Task: estimate the r2SCAN meta-GGA result for YNi2Ge3 (I4/mmm).
Answer: unscreened plasma frequency 4.26 eV, square root of the mean-square Fermi velocity 4.80 ×10⁵ m/s, resistivity–mean free path product (ρλ) 13.8 ×10⁻¹⁶ Ω m², ħω_p,min 3.53 eV, largest intraband plasma frequency 4.58 eV and resistivity × MFP along the best axis 11.8 ×10⁻¹⁶ Ω m²

Q: What does r2SCAN meta-GGA give for Rh2Zn (Cm)?
A: The unscreened intraband plasma energy is 4.65 eV, the lowest principal unscreened plasma frequency is 3.13 eV, the lowest plasmon energy is 21.05 eV, the plasmonic figure of merit −ε′/ε″ at 633 nm is 0.56, the percentage of solar radiation absorbed by an opaque slab is 28 % and the visible light transmission (VLT) through a 10 nm film is 16 %.

Task: estimate the r2SCAN meta-GGA result for Y2Ni5Si4 (Fmmm).
Answer: Im ε_inter at ħω = 0.5 eV 88, Im ε_inter at ħω = 0.75 eV 40, Im ε_inter at ħω = 1 eV 29, Im ε_inter at ħω = 1.25 eV 15, Im ε_inter at ħω = 1.5 eV 12 and Im ε_inter at ħω = 2 eV 8.5

Q: What does r2SCAN+rVV10 give for Ba2Cd2Sb3 (C2/m)?
A: The band gap pressure coefficient is 22.6 meV/GPa, the theoretical dE_g/d ln V is -0.88 eV, the theoretical logarithmic volume derivative of the minimum direct bandgap is -0.62 eV and the K is 38.8 GPa.

Task: estimate the r2SCAN+rVV10 result for C40H24S2 (P-1).
Answer: stiffness matrix element C45 -1.5 GPa, stiffness matrix element C46 -0.8 GPa and stiffness matrix element C56 0.2 GPa

Q: What does r2SCAN meta-GGA give for Cs3Pb2(CO3)3I (C2/m)?
A: The minimum carbon–oxygen bond distance d_min is 1.27 Å, the minimum lead–oxygen bond distance d_min is 2.31 Å, the minimum cesium–oxygen bond distance d_min is 2.99 Å and the minimum lead–iodine bond distance d_min is 3.61 Å.

Q: What does r2SCAN meta-GGA give for Rh5Pd (P4/mmm)?
A: The formation energy is 0.04 eV/atom.

Task: estimate the r2SCAN meta-GGA result for ThBC (P4_122).
Answer: L* 68, a* 3, b* 8 and CIELAB chroma C* 8

Q: What does r2SCAN shifted to the HSE06 gap give for PbCd4O5 (I4/m)?
A: The theoretical optical absorption onset relative to Eg is 1.17 eV, the direct optical absorption onset E_onset at 10 μm⁻¹ is 2.67 eV, the absorption coefficient at 589 nm from direct transitions is 0.00 per μm and the ideal solar conversion efficiency of a 0.5 micron thick PV cell without phonon-assisted absorption is 4.6 %.

Q: What does r2SCAN+rVV10 give for MnSbO2At (P2_1/m)?
A: The m*h,b is 0.31 m₀ and the a-axis hole mass mh,a is 1.5 m₀.

Task: estimate the r2SCAN meta-GGA result for FeTi6S12 (C2/m).
Answer: formation energy -1.45 eV/atom

Task: estimate the r2SCAN meta-GGA result for RbTl2AlF6 (R-3m).
Answer: m* of holes parallel to the (001) plane 1.3 m₀ and m*h,∥c 22 m₀

Q: What does r2SCAN meta-GGA give for AgGa2O2(PO4) (C2/c)?
A: The average Bader volume per Ag atom is 20.1 Å³, the average Bader volume per Ga atom is 8.0 Å³, the average Bader volume per P atom is 2.8 Å³ and the average Bader volume per O atom is 14.6 Å³.

Q: What does r2SCAN meta-GGA give for Mn2TiSn (P4/mmm)?
A: The DOS at EF with SOC is 0.67 per eV per atom.

Task: estimate the r2SCAN meta-GGA result for Sr2Cu3Ga4Al (P-4m2).
Answer: incompressibility 70 GPa

Q: What does r2SCAN meta-GGA give for Fe3NiAs4 (Pm)?
A: The incompressibility is 100 GPa.